We ran DFT-PBE on TaWMo2Ge4Si4 (Imm2, no. 44) (at a pressure of 5 GPa) and found that its density of states within about 0.4 eV of the Fermi energy is 0.286 states/eV per atom.